Formula, Space group, Case, Theory, Remark, Result, measured
CuCoNi2Al4, Pmmm, +1% uniaxial strain along [010], PET-OMat-S (machine-learned potential), -, average volume per atom 12.2 Å³/atom, -
GaIn₃Sb₄, P3m1, -, SCAN, -, computed energy band gap 0.00 eV, -
rock-salt LiCl, -, "biaxial ε∥ = -1%, (001) plane", PBE+D4, -, computed energy band gap 6.51 eV, "unstrained LiCl (Fm-3m): band gap 9.5 eV (approximate, exciton absorption not clearly separated, optical absorption)"
Mn2CoNi2, I4mm, -, MACE-MPA-0 (machine-learned potential), -, "c44 130.6 GPa; Voigt-Reuss-Hill Poisson ratio ν_VRH 0.299; longitudinal sound velocity vl (polycrystalline) 5.901 km/s; speed of sound (shear waves, polycrystal) 3.157 km/s; Debye temperature (elastic) 472.8 K", -
L12 NbZn3, Pm-3m, -, PBE, -, "c44 89.64 GPa; Voigt-Reuss-Hill Poisson ratio ν_VRH 0.253; longitudinal sound velocity vl (polycrystalline) 5.287 km/s; speed of sound (shear waves, polycrystal) 3.042 km/s; Debye temperature (elastic) 405.6 K", -
SnTiS₂Se₂, Cm, -, PET-OMat-S (machine-learned potential), -, frequency of the lowest Γ-point optical mode (negative values denote imaginary frequencies) 33.47 cm^-1, -
Al₂AsP, F4̄3m, -, PET-OMAD-S (machine-learned potential), -, incompressibility 76 GPa, -
Li2SrSnS4, I-42m, -1.2% uniaxial strain along [100], PBEsol, doubtful, conduction-band effective mass 0.65 m_0, -